Simulation summary

Cr₈GaGe₃C₄ in Pmm2 by r²SCAN -> maximum on-site magnetic moment 2.08 Bohr magnetons, saturation magnetisation μ_0M_s 0.07 T, absolute DOS spin polarization at E_F 11 %, ferromagnetic stabilization energy relative to the lowest competing magnetic order -58 meV per magnetic atom
SrPrCuSe₃ in Pnma by r²SCAN+rVV10 (remark: 4f levels left out) -> calculated bandgap energy 1.22 eV
Mg4ScPS4 in I4/m by r²SCAN -> G 57 GPa, Young's modulus E 139 GPa
NaFeO2 in Pna21, (100) surface by r²SCAN -> VBM depth below vacuum 4.33 eV
SrSnO in C2/m by r²SCAN -> volume per atom 23.7 Å^3/atom
SrCuC in P21/c by r²SCAN -> magnetic moment 0.00 μB per atom
Tl₅Y₃S₁₂ in C2/m by HSE06 -> calculated bandgap energy 1.07 eV
Cu₈O₁₁ (010) surface in Fdd2 by r²SCAN -> work function Φ 5.79 eV
Mg₅VO₆ in R3̄m by r²SCAN -> density 3.95 g/cm^3, energy above the convex hull of competing phases 49 meV per atom, E_coh per atom 5.33 eV atom⁻¹
LaRhAuZn in Pmma by r²SCAN+rVV10 -> density 10.62 g/cm^3, energy above the convex hull of competing phases 63 meV per atom, E_coh per atom 4.55 eV atom⁻¹, density of states at the Fermi energy 0.53 per eV per atom
K3Ir2O6F3 in R-3c by r²SCAN -> bulk modulus B 32 GPa
TiCr4B10 in P-6m2 by r²SCAN -> maximum on-site magnetic moment 0.62 Bohr magnetons, saturation magnetisation μ_0M_s 0.00 T, absolute DOS spin polarization at E_F 0.00 %, ferromagnetic stabilization energy relative to the lowest competing magnetic order -6 meV per magnetic atom
Na6Mn2GaO3F7 in P3m1 by r²SCAN+U -> bulk modulus B 66 GPa
Y3BiO6 in Cmc21 by r²SCAN+rVV10 -> formation energy from the elements -3.20 eV atom⁻¹
Th₄AuAs₃ (111) surface in Cmcm by r²SCAN+rVV10 -> specific surface energy 1.12 J/m^2
Ti₃MnFe₄Co₄AlSi₃ in R3m by r²SCAN -> volume per atom 11.4 Å^3/atom